{"compound": "orthorhombic TaRh2", "space_group": "No. 62", "system": "DFT-r2SCAN optimised structure, b0 < a0 < c0", "method": "HSE06 + Boltzmann transport with a constant relaxation time", "remark": "the same calculation in r2SCAN missed its lab check on Hall coefficients for a constant mean free path", "295 K ordinary Hall coeff. (low field, B along a, − for electrons, + for holes) [×10⁻¹⁰ m³/C]": 6.67, "ordinary Hall coefficient R0 at 295 K in a weak field parallel to b (negative for electron-like carriers) [×10⁻¹⁰ m³/C]": 13.7, "ordinary Hall coefficient R0 in the low-field limit (T = 295 K, H ∥ c, negative for electrons) [×10⁻¹⁰ m³/C]": 18.9, "ordinary Hall effect (OHE) coefficient averaged over orientations at 295 K (weak field, negative for electrons) [×10⁻¹⁰ m³/C]": 13.1}
{"compound": "orthorhombic CaPdIn4", "space_group": "No. 63", "system": "structure optimized with r2SCAN, axes chosen so that b > c > a", "method": "HSE06 + Boltzmann transport with a constant relaxation time", "remark": "the same calculation in r2SCAN missed its lab check on Hall coefficients for a constant mean free path", "295 K ordinary Hall coeff. (low field, B along a, − for electrons, + for holes) [×10⁻¹⁰ m³/C]": 0.136, "ordinary Hall coefficient R0 at 295 K in a weak field parallel to b (negative for electron-like carriers) [×10⁻¹⁰ m³/C]": -0.189, "ordinary Hall coefficient R0 in the low-field limit (T = 295 K, H ∥ c, negative for electrons) [×10⁻¹⁰ m³/C]": 2.40, "ordinary Hall effect (OHE) coefficient averaged over orientations at 295 K (weak field, negative for electrons) [×10⁻¹⁰ m³/C]": 0.783}
{"compound": "B20 RhSi", "space_group": "P213", "system": "r2SCAN structure", "method": "r²SCAN + Boltzmann transport with a constant relaxation time", "remark": "this method missed its lab check on Hall coefficients for a constant mean free path; the mean Hall coefficient's sign depends on the scattering that is assumed", "ordinary Hall coefficient for ωcτ ≪ 1 at 295 K (RH < 0 for electrons) [×10⁻¹⁰ m³/C]": -44.7}
{"compound": "tetragonal Hf2Ag", "space_group": "No. 139", "system": "cell and coordinates from the r²SCAN meta-GGA", "method": "r²SCAN + spin-orbit coupling + Boltzmann transport with a constant relaxation time", "remark": "the same calculation in r2SCAN missed its lab check on Hall coefficients for a constant mean free path", "295 K ordinary Hall coeff. (low field, B along a, − for electrons, + for holes) [×10⁻¹⁰ m³/C]": 6.71, "ordinary Hall coefficient R0 in the low-field limit (T = 295 K, H ∥ c, negative for electrons) [×10⁻¹⁰ m³/C]": 2.33, "ordinary Hall effect (OHE) coefficient averaged over orientations at 295 K (weak field, negative for electrons) [×10⁻¹⁰ m³/C]": 5.25}
{"compound": "1T-NiTe2", "space_group": "P-3m1", "system": "r2SCAN structure", "method": "LAK + Boltzmann transport with a constant relaxation time", "remark": "the same calculation in r2SCAN missed its lab check on Hall coefficients for a constant mean free path; without dispersion, so weakly bound layers or chains may lie too far apart; a component's sign depends on the scattering that is assumed", "295 K ordinary Hall coeff. (low field, B along a, − for electrons, + for holes) [×10⁻¹⁰ m³/C]": -1.35, "ordinary Hall coefficient R0 in the low-field limit (T = 295 K, H ∥ c, negative for electrons) [×10⁻¹⁰ m³/C]": -2.42, "ordinary Hall effect (OHE) coefficient averaged over orientations at 295 K (weak field, negative for electrons) [×10⁻¹⁰ m³/C]": -1.71}
{"compound": "B19 MoPt", "system": "DFT-r2SCAN optimised structure, b0 < a0 < c0", "method": "PBEsol + Boltzmann transport with a constant relaxation time", "remark": "the same calculation in r2SCAN missed its lab check on Hall coefficients for a constant mean free path; so anisotropic that a polycrystal's value can lie far from the mean", "295 K ordinary Hall coeff. (low field, B along a, − for electrons, + for holes) [×10⁻¹⁰ m³/C]": 3.60, "ordinary Hall coefficient R0 at 295 K in a weak field parallel to b (negative for electron-like carriers) [×10⁻¹⁰ m³/C]": 5.96, "ordinary Hall coefficient R0 in the low-field limit (T = 295 K, H ∥ c, negative for electrons) [×10⁻¹⁰ m³/C]": 1.57, "ordinary Hall effect (OHE) coefficient averaged over orientations at 295 K (weak field, negative for electrons) [×10⁻¹⁰ m³/C]": 3.71}
{"compound": "orthorhombic TaNiTe2", "space_group": "No. 53", "system": "crystal structure from r²SCAN, lattice constants ordered c < b < a", "method": "r²SCAN + spin-orbit coupling + Boltzmann transport with a constant relaxation time", "remark": "the same calculation in r2SCAN missed its lab check on Hall coefficients for a constant mean free path; without dispersion, so weakly bound layers or chains may lie too far apart; so anisotropic that a polycrystal's value can lie far from the mean", "295 K ordinary Hall coeff. (low field, B along a, − for electrons, + for holes) [×10⁻¹⁰ m³/C]": -6.70, "ordinary Hall coefficient R0 at 295 K in a weak field parallel to b (negative for electron-like carriers) [×10⁻¹⁰ m³/C]": -1.40, "ordinary Hall coefficient R0 in the low-field limit (T = 295 K, H ∥ c, negative for electrons) [×10⁻¹⁰ m³/C]": -14.3, "ordinary Hall effect (OHE) coefficient averaged over orientations at 295 K (weak field, negative for electrons) [×10⁻¹⁰ m³/C]": -7.46}
{"compound": "L11 silver antimony telluride", "system": "cell and coordinates from the r²SCAN meta-GGA", "method": "r²SCAN + spin-orbit coupling + Boltzmann transport with a constant relaxation time", "remark": "the same calculation in r2SCAN missed its lab check on Hall coefficients for a constant mean free path; without dispersion, so weakly bound layers or chains may lie too far apart; the lattice has imaginary phonons at 295 K in one or more functionals; the mean Hall coefficient's sign depends on the scattering that is assumed", "295 K ordinary Hall coeff. (low field, B along a, − for electrons, + for holes) [×10⁻¹⁰ m³/C]": -22.3, "ordinary Hall coefficient R0 in the low-field limit (T = 295 K, H ∥ c, negative for electrons) [×10⁻¹⁰ m³/C]": -13.7, "ordinary Hall effect (OHE) coefficient averaged over orientations at 295 K (weak field, negative for electrons) [×10⁻¹⁰ m³/C]": -19.5}
{"compound": "cubic Li2RhIn", "space_group": "No. 216", "system": "cell and coordinates from the r²SCAN meta-GGA", "method": "HSE06 + Boltzmann transport with a constant relaxation time", "remark": "the same calculation in r2SCAN missed its lab check on Hall coefficients for a constant mean free path; the mean Hall coefficient's sign depends on the scattering that is assumed", "ordinary Hall coefficient for ωcτ ≪ 1 at 295 K (RH < 0 for electrons) [×10⁻¹⁰ m³/C]": 0.426}
{"compound": "orthorhombic Nb5Ga13", "space_group": "No. 65", "system": "at the r2SCAN equilibrium geometry, lattice constants ordered c < a < b", "method": "r²SCAN + spin-orbit coupling + Boltzmann transport with a constant relaxation time", "remark": "the same calculation in r2SCAN missed its lab check on Hall coefficients for a constant mean free path; so anisotropic that a polycrystal's value can lie far from the mean", "295 K ordinary Hall coeff. (low field, B along a, − for electrons, + for holes) [×10⁻¹⁰ m³/C]": 2.73, "ordinary Hall coefficient R0 at 295 K in a weak field parallel to b (negative for electron-like carriers) [×10⁻¹⁰ m³/C]": 7.84, "ordinary Hall coefficient R0 in the low-field limit (T = 295 K, H ∥ c, negative for electrons) [×10⁻¹⁰ m³/C]": 5.08, "ordinary Hall effect (OHE) coefficient averaged over orientations at 295 K (weak field, negative for electrons) [×10⁻¹⁰ m³/C]": 5.22}
{"compound": "cubic La4Rh3", "space_group": "No. 220", "system": "cell and coordinates from the r²SCAN meta-GGA", "method": "LAK + Boltzmann transport with a constant relaxation time", "remark": "the same calculation in r2SCAN missed its lab check on Hall coefficients for a constant mean free path", "ordinary Hall coefficient for ωcτ ≪ 1 at 295 K (RH < 0 for electrons) [×10⁻¹⁰ m³/C]": -1.66}
{"compound": "tetragonal KNb4O6", "space_group": "No. 123", "system": "cell and coordinates from the r²SCAN meta-GGA", "method": "r²SCAN + spin-orbit coupling + Boltzmann transport with a constant relaxation time", "remark": "the same calculation in r2SCAN missed its lab check on Hall coefficients for a constant mean free path", "295 K ordinary Hall coeff. (low field, B along a, − for electrons, + for holes) [×10⁻¹⁰ m³/C]": 1.40, "ordinary Hall coefficient R0 in the low-field limit (T = 295 K, H ∥ c, negative for electrons) [×10⁻¹⁰ m³/C]": 3.11, "ordinary Hall effect (OHE) coefficient averaged over orientations at 295 K (weak field, negative for electrons) [×10⁻¹⁰ m³/C]": 1.97}
{"compound": "tetragonal La2Rh2In", "space_group": "No. 127", "system": "cell and coordinates from the r²SCAN meta-GGA", "method": "r²SCAN + spin-orbit coupling + Boltzmann transport with a constant mean free path", "remark": "the same calculation in r2SCAN missed its lab check", "295 K ordinary Hall coeff. (low field, B along a, − for electrons, + for holes) [×10⁻¹⁰ m³/C]": -2.69, "ordinary Hall coefficient R0 in the low-field limit (T = 295 K, H ∥ c, negative for electrons) [×10⁻¹⁰ m³/C]": -7.27, "ordinary Hall effect (OHE) coefficient averaged over orientations at 295 K (weak field, negative for electrons) [×10⁻¹⁰ m³/C]": -4.22}
{"compound": "trigonal Y2CH2", "space_group": "No. 164", "system": "cell and coordinates from the r²SCAN meta-GGA", "method": "r²SCAN + spin-orbit coupling + Boltzmann transport with a constant relaxation time", "remark": "the same calculation in r2SCAN missed its lab check on Hall coefficients for a constant mean free path; the mean Hall coefficient's sign depends on the scattering that is assumed", "295 K ordinary Hall coeff. (low field, B along a, − for electrons, + for holes) [×10⁻¹⁰ m³/C]": 75.6, "ordinary Hall coefficient R0 in the low-field limit (T = 295 K, H ∥ c, negative for electrons) [×10⁻¹⁰ m³/C]": 93.8, "ordinary Hall effect (OHE) coefficient averaged over orientations at 295 K (weak field, negative for electrons) [×10⁻¹⁰ m³/C]": 81.7}
{"compound": "hexagonal LaCuPb", "space_group": "No. 194", "system": "cell and coordinates from the r²SCAN meta-GGA", "method": "PBEsol + Boltzmann transport with a constant relaxation time", "remark": "the same calculation in r2SCAN missed its lab check on Hall coefficients for a constant mean free path; the mean Hall coefficient's sign depends on the scattering that is assumed; so anisotropic that a polycrystal's value can lie far from the mean", "295 K ordinary Hall coeff. (low field, B along a, − for electrons, + for holes) [×10⁻¹⁰ m³/C]": 13.0, "ordinary Hall coefficient R0 in the low-field limit (T = 295 K, H ∥ c, negative for electrons) [×10⁻¹⁰ m³/C]": 17.6, "ordinary Hall effect (OHE) coefficient averaged over orientations at 295 K (weak field, negative for electrons) [×10⁻¹⁰ m³/C]": 14.5}
{"compound": "trigonal Pb2Bi2Te5", "space_group": "No. 164", "system": "cell and coordinates from the r²SCAN meta-GGA", "method": "r²SCAN + Boltzmann transport with a constant relaxation time", "remark": "this method missed its lab check on Hall coefficients for a constant mean free path; without dispersion, so weakly bound layers or chains may lie too far apart; its Fermi surface is small, so slight doping could change this greatly; it has a gap, or nearly one, in some functional, so may be no metal; so anisotropic that a polycrystal's value can lie far from the mean", "295 K ordinary Hall coeff. (low field, B along a, − for electrons, + for holes) [×10⁻¹⁰ m³/C]": 144, "ordinary Hall coefficient R0 in the low-field limit (T = 295 K, H ∥ c, negative for electrons) [×10⁻¹⁰ m³/C]": 236, "ordinary Hall effect (OHE) coefficient averaged over orientations at 295 K (weak field, negative for electrons) [×10⁻¹⁰ m³/C]": 175}
{"compound": "SrAs3", "space_group": "C2/m", "system": "r2SCAN structure, axes c < b < a", "method": "LAK + Boltzmann transport with a constant relaxation time", "remark": "the same calculation in r2SCAN missed its lab check on Hall coefficients for a constant mean free path; without dispersion, so weakly bound layers or chains may lie too far apart; its Fermi surface is small, so slight doping could change this greatly; the mean Hall coefficient's sign depends on the scattering that is assumed; so anisotropic that a polycrystal's value can lie far from the mean", "ordinary Hall effect (OHE) coefficient averaged over orientations at 295 K (weak field, negative for electrons) [×10⁻¹⁰ m³/C]": -2790}
{"compound": "L12 NbRu3", "space_group": "Pm-3m", "system": "r2SCAN structure", "method": "PBEsol + Boltzmann transport with a constant relaxation time", "remark": "the same calculation in r2SCAN missed its lab check on Hall coefficients for a constant mean free path", "ordinary Hall coefficient for ωcτ ≪ 1 at 295 K (RH < 0 for electrons) [×10⁻¹⁰ m³/C]": 1.49}
{"compound": "YRhSn", "space_group": "P-62m", "system": "r2SCAN structure", "method": "r²SCAN + Boltzmann transport with a constant mean free path", "remark": "this method missed its lab check; a component's sign depends on the scattering that is assumed; so anisotropic that a polycrystal's value can lie far from the mean", "295 K ordinary Hall coeff. (low field, B along a, − for electrons, + for holes) [×10⁻¹⁰ m³/C]": -0.327, "ordinary Hall coefficient R0 in the low-field limit (T = 295 K, H ∥ c, negative for electrons) [×10⁻¹⁰ m³/C]": 11.5, "ordinary Hall effect (OHE) coefficient averaged over orientations at 295 K (weak field, negative for electrons) [×10⁻¹⁰ m³/C]": 3.61}
{"compound": "cubic HgTl", "space_group": "No. 221", "system": "cell and coordinates from the r²SCAN meta-GGA", "method": "r²SCAN + spin-orbit coupling + Boltzmann transport with a constant relaxation time", "remark": "the same calculation in r2SCAN missed its lab check on Hall coefficients for a constant mean free path", "ordinary Hall coefficient for ωcτ ≪ 1 at 295 K (RH < 0 for electrons) [×10⁻¹⁰ m³/C]": -2.24}
{"compound": "tetragonal BaCd11", "space_group": "No. 141", "system": "cell and coordinates from the r²SCAN meta-GGA", "method": "r²SCAN + spin-orbit coupling + Boltzmann transport with a constant relaxation time", "remark": "the same calculation in r2SCAN missed its lab check on Hall coefficients for a constant mean free path; the mean Hall coefficient's sign depends on the scattering that is assumed", "295 K ordinary Hall coeff. (low field, B along a, − for electrons, + for holes) [×10⁻¹⁰ m³/C]": -2.30, "ordinary Hall coefficient R0 in the low-field limit (T = 295 K, H ∥ c, negative for electrons) [×10⁻¹⁰ m³/C]": -3.96, "ordinary Hall effect (OHE) coefficient averaged over orientations at 295 K (weak field, negative for electrons) [×10⁻¹⁰ m³/C]": -2.85}
{"compound": "tetragonal Nb3Si", "space_group": "No. 82", "system": "cell and coordinates from the r²SCAN meta-GGA", "method": "LAK + Boltzmann transport with a constant relaxation time", "remark": "the same calculation in r2SCAN missed its lab check on Hall coefficients for a constant mean free path; a component's sign depends on the scattering that is assumed", "295 K ordinary Hall coeff. (low field, B along a, − for electrons, + for holes) [×10⁻¹⁰ m³/C]": -4.48, "ordinary Hall coefficient R0 in the low-field limit (T = 295 K, H ∥ c, negative for electrons) [×10⁻¹⁰ m³/C]": 6.78, "ordinary Hall effect (OHE) coefficient averaged over orientations at 295 K (weak field, negative for electrons) [×10⁻¹⁰ m³/C]": -0.729}
{"compound": "orthorhombic YIrSn", "space_group": "No. 62", "system": "DFT-r2SCAN optimised structure, b0 < a0 < c0", "method": "r²SCAN + Boltzmann transport with a constant mean free path", "remark": "this method missed its lab check; a component's sign depends on the scattering that is assumed; the bands' parts of the mean Hall coefficient nearly cancel, so unequal scattering could change even its sign; so anisotropic that a polycrystal's value can lie far from the mean", "295 K ordinary Hall coeff. (low field, B along a, − for electrons, + for holes) [×10⁻¹⁰ m³/C]": 3.00, "ordinary Hall coefficient R0 at 295 K in a weak field parallel to b (negative for electron-like carriers) [×10⁻¹⁰ m³/C]": -0.883, "ordinary Hall coefficient R0 in the low-field limit (T = 295 K, H ∥ c, negative for electrons) [×10⁻¹⁰ m³/C]": 0.410, "ordinary Hall effect (OHE) coefficient averaged over orientations at 295 K (weak field, negative for electrons) [×10⁻¹⁰ m³/C]": 0.842}
{"compound": "shandite Rh3Tl2S2", "system": "cell and coordinates from the r²SCAN meta-GGA", "method": "HSE06 + Boltzmann transport with a constant mean free path", "remark": "the same calculation in r2SCAN missed its lab check", "295 K ordinary Hall coeff. (low field, B along a, − for electrons, + for holes) [×10⁻¹⁰ m³/C]": 3.82, "ordinary Hall coefficient R0 in the low-field limit (T = 295 K, H ∥ c, negative for electrons) [×10⁻¹⁰ m³/C]": 7.32, "ordinary Hall effect (OHE) coefficient averaged over orientations at 295 K (weak field, negative for electrons) [×10⁻¹⁰ m³/C]": 4.99}